Simulation summary

[HISS] Zr2AgGa in P4/mmm: density of states within about 0.2 eV of the Fermi level = 0.721 states/eV per atom, mean Fermi velocity = 4.231 10⁵ m/s